First-principles data

Crystal	Symmetry	System	Functional	Remark	Initial-state E_B(defective) − E_B(pristine) for C 1s, averaged over 4 atoms 2.1 Å from the defect center [eV]	Initial-state E_B(defective) − E_B(pristine) for C 1s, averaged over 5 atoms 3.6 Å from the defect center [eV]	Initial-state E_B(defective) − E_B(pristine) for C 1s, averaged over 4 atoms 4.8 Å from the defect center [eV]
4H-SiC	P6_3mc	Rh_i, 4H, q = -1	r²SCAN	such values missed their lab check	-0.21	-0.32	-0.42